Formula & Case & Method & Remark & Result \\
\hline
oxidative reaction of the ClO⁻ ion with the Ge–Ge linkage of GeH$_2$(GeH$_3$)–GeH$_3$ (a molecular model of germanium) in aqueous medium & 3 further explicit waters, etchant at 1 mol/L, one-step oxidation & ωB97M-V/SMD//B3LYP-D4 & this method missed its lab check & G$_{rel}$ of the reactant complex (RC) at 25 °C, with the infinitely separated reactants set to zero 28.2 kJ/mol; Gibbs energy of the transition state relative to the separated reactants (2 Ge-O bonds form, Ge-Ge breaks and O-Cl breaks, 25 °C) 129.1 kJ/mol; G(product complex) − G(separated reactants) at 25 °C -305.6 kJ/mol \\
acid hydrolysis of the Si–O bond in the SiO$_2$ cluster model SiF$_3$-OSi(OH)F$_2$ by aqueous H$_3$O⁺ & 3 further explicit waters, etchant at 1 mol/L, associative path & ωB97M-V/SMD//B3LYP-D4 & this method missed its lab check; probably too high, as the hydronium must stay beside the bond & G$_{rel}$ of the reactant complex (RC) at 25 °C, with the infinitely separated reactants set to zero 30.4 kJ/mol; Gibbs energy of activation Δ‡G for TS1 measured from the isolated reactants (formation of the Si-O bond, 25 °C) 52.2 kJ/mol; G$_{rel}$ of the intermediate (adduct, 25 °C, separated reactants as reference) 40.0 kJ/mol; ΔG(TS2, Si–O cleavage + 2 H transfers) vs. separated reactants at 25 °C 71.4 kJ/mol; G(product complex) − G(separated reactants) at 25 °C 52.6 kJ/mol \\